{"compound": "magnesia (MgO)", "space_group": "Fm-3m", "system": "[110] tensile deformation with full transverse and shear relaxation", "method": "RPBE", "tensile Cauchy stress σ at a strain of 1% [GPa]": 2.66, "tensile Cauchy stress σ at a strain of 2.5% [GPa]": 6.29, "tensile Cauchy stress σ at a strain of 5% [GPa]": 11.5, "tensile Cauchy stress σ at a strain of 7.5% [GPa]": 15.7, "tensile Cauchy stress σ at a strain of 10% [GPa]": 19.1, "tensile Cauchy stress σ at a strain of 12.5% [GPa]": 21.7}
{"compound": "C3H5O3⁻ binding to [Ga(H2O)6]³⁺ in water to give [Ga(C3H5O3)(H2O)4]²⁺ with release of 2 H2O", "system": "ligand, in any protonation state: L-lactate", "method": "PBE0-D3(BJ)/SMD//B3LYP-D4 with no outer waters", "remark": "the same calculation in ωB97M-V/SMD missed its lab check; the method's mean absolute error on like measurements is 8.8 log units", "log10 of the complex formation constant at 25 °C": 12.8}